Pd_6 cluster supported on a MoTe2 monolayer, most stable 3D or vertical isomer
functional: r2SCAN+rVV10
d_min(Pd-Pd) in the cluster: 2.58 Å
shortest bond length to surface Te: 2.53 Å
total Bader charge of the cluster: -0.90 e
total Hirshfeld spin moment of the cluster: 0.0 μ_B
cluster–support adhesion energy, E_adh (gas-phase cluster fixed in the adsorbed geometry as reference, positive for binding): 7.56 eV

hydroxylated (0001) slab of hexagonal La2O3 (OH coverage: 10.0 nm⁻²), surface O atom (bonded to 3 La, and to Si of the adsorbate; 0.1 Å below the adsorbate-free surface's top heavy atom) beside reacted SiH2I2 (split into H2ISi (on O) and I (on La)), areal coverage of 0.83 per square nanometer
functional: HSE06 ΔSCF on r2SCAN+rVV10 geometries
remark: its lab check passed, but had no case like this; one of several forms of this termination; the surface is metastable, as it has a lower form; other products may be lower; a little less sure, as it converged slowly
binding energy E_b of the oxygen 1s level with respect to the vacuum level of the surface without adsorbates (calibrated to one measured line): 533.85 eV

hydroxylated α-cristobalite SiO2(101) (single silanols, 4.9 OH/nm²), band of the umbrella of CH3 bonded to Si (2 modes per cell) at the reacting site after the step O-H* + SiMe3(NEt2) → O-SiMe2(NEt2)* + CH4, cell area 1.6 nm²
functional: rev-vdW-DF2
remark: not checked against measurements; the product may have lower forms
integrated IR absorption intensity per cell, polarised along the surface normal: 30 km/mol

bare Ge(100) in the p(2×2) buckled-dimer reconstruction, surface Ge atom (bonded to 3 Ge, and to C of the adsorbate; 0.4 Å below the adsorbate-free surface's top heavy atom) beside reacted Pt(MeCp)Me3 (split into C8H13Pt (on Ge) and CH3 (on Ge)), areal coverage of 0.78 per square nanometer
functional: HSE06 ΔSCF on r2SCAN+rVV10 geometries
remark: its lab check passed, but had no case like this; a 3p hole stands in for the 3d one; other products may be lower
binding energy E_b of the germanium 3d5/2 level with respect to the vacuum level of the surface without adsorbates (calibrated to one measured line): 33.56 eV
Ge 3d5/2 CLS relative to the substrate component: -0.26 eV